V₂S₅(201) surface in Fdd2, no. 43
functional: r2SCAN
remark: perhaps lowered by a distortion
surface formation energy: 0.12 J m-2

Mg9Si5 in P63/m, (10-12) surface
functional: r2SCAN
surface formation energy: 0.97 J m-2